Computed values

Q: What does LAK on r²SCAN geometries give for an In atom (bonded to 5 O; 2.95 Å from the defect) at interstitial H (charge +1; as a hydroxyl; nearest metals Zn at 2.4 Å, In at 2.6 Å, Zn at 2.6 Å, Zn at 2.8 Å and In at 2.9 Å) in low-density amorphous structure of InGaZnO4 at 5.24 grams per cubic centimetre (remark: such values missed their lab check, which had only other elements; a learned potential made the glass)?
A: The QCC C_Q for In-115 is 122 MHz.